r2SCAN+rVV10 predicts that B2 HfCo in Pm-3m has an energy required to separate the solid into free neutral atoms of 6.25 eV per atom.